Computed values

Compound, Case, Functional, Remark, Result
dissociation of adsorbed HCOOH into adsorbed HCOO and H on the Ir(111) surface precovered with 1.9 MeCp ligands per nm², 1.61 nm² cell, optB88-vdW//rev-vdW-DF2, the same calculation in rev-vdW-DF2 missed its lab check on clean surfaces' barriers, "E_TS − E_IS, with the adsorbed reactant as initial state 0.16 eV; reverse activation barrier from the separately adsorbed products 0.80 eV"
reaction Cu(P(CH3)3)(acac)* → Cu(acac)* + P(CH3)3* on Al-terminated θ-CuAl2(001) precovered with 1.6 acac per nm², "1.83 nm² cell, acac: acetylacetonate", rev-vdW-DF2, this method missed its lab check on clean surfaces' barriers; the surface itself rearranges; an adsorbed state may be short-lived; it may split as it lands; the saddle has no imaginary mode on a rigid slab, "E_TS − E_IS, with the adsorbed reactant as initial state 0.73 eV"
reaction CH3OH* → CH3* + OH* on Rh(111) precovered with 2.5 Me-amd per nm², "1.57 nm² cell, Me-amd: N,N'-dimethylacetamidinate", optB88-vdW//rev-vdW-DF2, "the same calculation in rev-vdW-DF2 missed its lab check on clean surfaces' barriers; the barrier may be too high, as the path starts above the reactants' lowest state", "E_TS − E_IS, with the adsorbed reactant as initial state 1.93 eV; reverse activation barrier from the separately adsorbed products 1.91 eV; apparent activation energy relative to the gas-phase reactant 1.08 eV"
"elementary step SiH3CH3* → SiH2CH3* + H* on CoSi(100) (Co/Si termination, CH2CHCH2 precoverage 3.4 nm⁻²)", 1.17 nm² cell, r2SCAN+rVV10//rev-vdW-DF2, "the same calculation in rev-vdW-DF2 missed its lab check on clean surfaces' barriers; the layer rearranges into a higher form than its reference, and a lower one may exist; the barrier may be too high, as the path starts above the reactants' lowest state; the slab's lower magnetic state isn't used", "E_TS − E_IS, with the adsorbed reactant as initial state 0.33 eV; reverse activation barrier from the separately adsorbed products 0.45 eV"
the reaction Al(C2H5)2(acac)* → Al(C2H5)(acac)* + C2H5* on Al/Cu-terminated η2-CuAl(001) (axes b < c < a), acac: acetylacetonate, r2SCAN+rVV10//rev-vdW-DF2, the same calculation in rev-vdW-DF2 missed its lab check; the saddle has no imaginary mode on a rigid slab, "E_TS − E_IS, with the adsorbed reactant as initial state 0.42 eV; apparent activation energy relative to the gas-phase reactant -2.02 eV"
surface reaction Si3H8(ad) → SiH3SiH2SiH2(ad) + H(ad) on the Si termination of C54-TiSi2(111) in the presence of 5.9 preadsorbed I atoms per nm², 1.36 nm² cell, optB88-vdW//rev-vdW-DF2, "the same calculation in rev-vdW-DF2 missed its lab check on clean surfaces' barriers; it may split as it lands; the layer has a lower arrangement that the search missed; the layer rearranges into a higher form than its reference, and a lower one may exist", "E_TS − E_IS, with the adsorbed reactant as initial state 0.76 eV"
reaction MoO2(acac)2* → MoO(acac)2* + O* on Mo(110) precovered with 9.1 O per nm², "1.75 nm² cell, acac: acetylacetonate", r2SCAN+rVV10//rev-vdW-DF2, the same calculation in rev-vdW-DF2 missed its lab check on clean surfaces' barriers; the saddle is mainly another motion than the bond's breaking, "E_TS − E_IS, with the adsorbed reactant as initial state 0.46 eV; apparent activation energy relative to the gas-phase reactant -5.27 eV"
the reaction SiH4* → SiH3* + H* on Si-terminated tetragonal WSi2(112) precovered with 4.8 CH3 per nm², 1.24 nm² cell, rev-vdW-DF2, this method missed its lab check on clean surfaces' barriers; the saddle is mainly another motion than the bond's breaking, "E_TS − E_IS, with the adsorbed reactant as initial state 0.76 eV; reverse activation barrier from the separately adsorbed products 1.05 eV; apparent activation energy relative to the gas-phase reactant 0.58 eV"
"elementary step Al(CH3)2Cl* → Al(CH3)2* + Cl* on CoAl(110) (Al/Co termination, CH3 precoverage 6.6 nm⁻²)", 0.91 nm² cell, r2SCAN+rVV10//rev-vdW-DF2, "the same calculation in rev-vdW-DF2 missed its lab check on clean surfaces' barriers; the layer rearranges into a higher form than its reference, and a lower one may exist; an adsorbed state may be short-lived; the barrier may be too high, as the path starts above the reactants' lowest state; the saddle has no imaginary mode on a rigid slab; the slab's lower magnetic state isn't used", "E_TS − E_IS, with the adsorbed reactant as initial state 0.93 eV; reverse activation barrier from the separately adsorbed products 0.58 eV"
reaction Ru(EtCp)(dmpd)* → Ru(EtCp)* + dmpd* on Ru(10-15) precovered with 5.9 NH per nm², "1.69 nm² cell, dmpd: 2,4-dimethylpentadienyl", rev-vdW-DF2, "this method missed its lab check on clean surfaces' barriers; the layer rearranges into a higher form than its reference, and a lower one may exist; the search may have missed a lower arrangement of the layer", "E_TS − E_IS, with the adsorbed reactant as initial state 0.76 eV; apparent activation energy relative to the gas-phase reactant -1.28 eV"
reaction Ru(Me-amd)2* → Ru(CH3NC(CH3)NCH2)(Me-amd)* + H* on Al/Ru-terminated RuAl(110), "Me-amd: N,N'-dimethylacetamidinate", optB88-vdW//rev-vdW-DF2, the same calculation in rev-vdW-DF2 missed its lab check, "E_TS − E_IS, with the adsorbed reactant as initial state 0.70 eV"
dissociation of adsorbed SiBr2I2 into adsorbed SiBrI2 and Br on Mo/Si-terminated tetragonal MoSi2(110), -, rev-vdW-DF2, "this method missed its lab check; the barrier may be too low, as DFT didn't follow the whole path", "E_TS − E_IS, with the adsorbed reactant as initial state 0.24 eV; apparent activation energy relative to the gas-phase reactant -2.74 eV"
elementary step CHCHC* + * → CHC* + CH* on Al-terminated Ni2Al3(10-11), -, optB88-vdW//rev-vdW-DF2, the same calculation in rev-vdW-DF2 missed its lab check; a much lower path may exist, "E_TS − E_IS, with the adsorbed reactant as initial state 1.53 eV"
Si2Cl6* → 2 SiCl3* on Co/Si-terminated CoSi2(110), -, r2SCAN+rVV10//rev-vdW-DF2, the same calculation in rev-vdW-DF2 missed its lab check; DFT didn't follow the whole path, "E_TS − E_IS, with the adsorbed reactant as initial state 0.44 eV; apparent activation energy relative to the gas-phase reactant -0.24 eV"
reaction Zr(CH3)* → Zr(CH2)* + H* on Al-terminated D023-ZrAl3(110), -, RPBE//rev-vdW-DF2, "the barrier may be too low, as DFT didn't follow the whole path", "E_TS − E_IS, with the adsorbed reactant as initial state 1.12 eV"
"elementary step AlCl3* → AlCl2* + Cl* on NiAl(110) (Al/Ni termination, PF3 precoverage 3.2 nm⁻²)", 0.94 nm² cell, RPBE//rev-vdW-DF2, "the reactant is unbound in this method, so this means little", "E_TS − E_IS, with the adsorbed reactant as initial state 0.23 eV"